Simulation summary

TASK run on PtIrYSi2 (P4/nmm) finished: density of states N(E) averaged over approximately EF ± 0.4 eV = 0.263 states/eV per atom
r²SCAN+SOC run on HfWSi (Pnma) finished: density of states N(E) averaged over approximately EF ± 0.4 eV = 0.354 states/eV per atom
MS-B86bl run on Al6ZrSc2 (P6/mmm), neutral aluminum-on-zirconium antisite defect, supercell of 54 atoms finished: density of states N(E) averaged over approximately EF ± 0.4 eV = 0.351 states/eV per atom
GGA-PBEsol run on VMn7B8 (C2), near pair finished: density of states N(E) averaged over approximately EF ± 0.4 eV = 0.735 states/eV per atom, near-EF spin polarization = 25.02 %, net spin magnetisation per cell = 18.39 Bohr magnetons, maximum site-projected spin moment = 1.543 Bohr magnetons, E_int of the pair (< 0 for attraction) = -0.089 eV
GGA-PBEsol run on dicobalt boride (Co2B) (I4/mcm), substitutional arsenic impurity at the cobalt site, on 1 of 16 sublattice sites finished: density of states N(E) averaged over approximately EF ± 0.4 eV = 0.963 states/eV per atom, near-EF spin polarization = -39.06 %, net spin magnetisation per cell = 10.91 Bohr magnetons, maximum site-projected spin moment = 1.168 Bohr magnetons
BEEF-vdW run on Y2PtN2 (I4/mmm) finished: density of states N(E) averaged over approximately EF ± 0.4 eV = 0.146 states/eV per atom
BEEF-vdW run on NiCo3V2Si6 (R3m), neutral vanadium-on-silicon antisite defect (site 6 of 6), supercell of 36 atoms finished: density of states N(E) averaged over approximately EF ± 0.4 eV = 0.563 states/eV per atom
HSE06 hybrid DFT run on IrRuO4 (Cmmm), substitutional nitrogen impurity at the oxygen site (next to 2 Ir and 1 Ru), on 1 of 16 sublattice sites finished: density of states N(E) averaged over approximately EF ± 0.4 eV = 0.270 states/eV per atom
r²SCAN+SOC run on V5Ta5Ge6 (Amm2) finished: density of states N(E) averaged over approximately EF ± 0.4 eV = 0.582 states/eV per atom
HSE06 hybrid DFT run on Sc3Si (Pnma), neutral scandium-site vacancy (3-fold site), supercell of 32 atoms finished: density of states N(E) averaged over approximately EF ± 0.4 eV = 0.768 states/eV per atom
GGA-PBEsol run on Bi2ScZr3La4Sb2 (C2) finished: density of states N(E) averaged over approximately EF ± 0.4 eV = 1.249 states/eV per atom, largest normal-mode wavenumber at the simulation cell's Brillouin-zone center = 223.8 cm^-1
MS-PBEl run on Ta3W4N7 (P-6m2), C substituting for N (site 4 of 4), 4.76% C finished: density of states N(E) averaged over approximately EF ± 0.4 eV = 0.382 states/eV per atom
HSE06 hybrid DFT run on Co2Fe (R3m), substitutional iridium impurity at the cobalt site (16-fold site), on 1 of 16 sublattice sites finished: density of states N(E) averaged over approximately EF ± 0.4 eV = 0.343 states/eV per atom, near-EF spin polarization = -40.37 %, net spin magnetisation per cell = 53.43 Bohr magnetons, maximum site-projected spin moment = 3.299 Bohr magnetons
BEEF-vdW run on AuMgCa4 (F-43m), substitutional indium impurity at the magnesium site, on 1 of 4 sublattice sites finished: density of states N(E) averaged over approximately EF ± 0.4 eV = 0.911 states/eV per atom
r²SCAN+SOC run on Ga2Pt11CuMg2 (Cm), dopants far apart finished: density of states N(E) averaged over approximately EF ± 0.4 eV = 0.624 states/eV per atom
MS1 run on Hf5Te4 (I4/m), substitutional barium impurity at the hafnium site (12-fold site), on 1 of 15 sublattice sites finished: density of states N(E) averaged over approximately EF ± 0.4 eV = 0.549 states/eV per atom